First-principles data

compound, space group, system, method, remark, result
Sr₅Ga₆O₁₄, P2₁/c, "(001)-oriented surface, a half layer of Sr termination above Sr", r2SCAN, -, energy of occupied surface states above the valence band maximum 0.34 eV; direction-averaged surface stress (tensile positive) -1.2 N/m
YCuOTe, P4/nmm, "(101)-oriented surface, Y termination above CuO", r2SCAN, -, energy of occupied surface states above the valence band maximum 0.38 eV; lowest empty surface level below the bottom of the conduction band 0.35 eV; direction-averaged surface stress (tensile positive) -0.1 N/m
BaGa2O4, Cmc21, "(110) surface, ending in GaO2 over Ba", r2SCAN, -, energy of occupied surface states above the valence band maximum 0.90 eV; direction-averaged surface stress (tensile positive) 0.2 N/m
Ca₂GaNbO₆, C2/m, "(110)-oriented surface, a half layer of Ga termination above O", r2SCAN, -, energy of occupied surface states above the valence band maximum 0.16 eV; lowest empty surface level below the bottom of the conduction band 0.30 eV; direction-averaged surface stress (tensile positive) -0.7 N/m
montroydite (HgO), Pnma, "(011) surface, ending in O over 2 Hg", r2SCAN+rVV10, -, energy of occupied surface states above the valence band maximum 0.12 eV; direction-averaged surface stress (tensile positive) 0.1 N/m
delafossite YCuO₂, R3̄m, "(011̄2)-oriented surface, O termination above YCu", r2SCAN, -, energy of occupied surface states above the valence band maximum 0.14 eV; direction-averaged surface stress (tensile positive) 0.3 N/m
GeV₂O₄F₂, Pnma, "(110)-oriented surface, O termination above V", r2SCAN+U, -, energy of occupied surface states above the valence band maximum 0.22 eV; direction-averaged surface stress (tensile positive) 0.2 N/m
orthorhombic-I HfO2, Pbca, "(121) surface, ending in O over 4 O", r2SCAN, -, energy of occupied surface states above the valence band maximum 0.52 eV; direction-averaged surface stress (tensile positive) 3.9 N/m
Sr2Sc2(B2O5)(BO3)2, P-1, "(010) surface, ending in O over SrO", r2SCAN, -, energy of occupied surface states above the valence band maximum 0.71 eV; lowest empty surface level below the bottom of the conduction band 0.16 eV; direction-averaged surface stress (tensile positive) 0.8 N/m
GdTaO4, P2/c, "(11-1) surface, ending in O over 2 O", r2SCAN, -, energy of occupied surface states above the valence band maximum 0.24 eV; direction-averaged surface stress (tensile positive) 2.3 N/m
Al₂GeS, I4̄2d, "(110)-oriented surface, Al₂GeS termination above Al₂GeS", r2SCAN, -, energy of occupied surface states above the valence band maximum 0.11 eV; lowest empty surface level below the bottom of the conduction band 0.42 eV; direction-averaged surface stress (tensile positive) 0.8 N/m
cordierite (Mg₂Al₄Si₅O₁₈), -, "(111)-oriented surface, a half layer of O termination above O", r2SCAN, -, energy of occupied surface states above the valence band maximum 2.02 eV; lowest empty surface level below the bottom of the conduction band 1.04 eV; direction-averaged surface stress (tensile positive) 1.6 N/m
C₁₂H₁₀MgO₅S, C2/c, "(021)-oriented surface, 2 H termination above a half layer of H₂O₂ and C₂HO", r2SCAN+rVV10, -, energy of occupied surface states above the valence band maximum 0.40 eV; direction-averaged surface stress (tensile positive) 0.1 N/m
double perovskite LiLa₂OsO₆, -, "(010)-oriented surface, O termination above O", r2SCAN, -, energy of occupied surface states above the valence band maximum 0.42 eV; direction-averaged surface stress (tensile positive) -0.1 N/m
Tb₃Si₂S₈I, C2/c, "(201̄)-oriented surface, S termination above S and S", r2SCAN, 4f levels left out, energy of occupied surface states above the valence band maximum 0.17 eV; direction-averaged surface stress (tensile positive) 0.6 N/m
1:2 ordered perovskite Ba₃CaNb₂O₉, -, "(101̄0)-oriented surface, a half layer of BaCaO termination above 2 O", r2SCAN, -, energy of occupied surface states above the valence band maximum 0.13 eV; direction-averaged surface stress (tensile positive) 0.6 N/m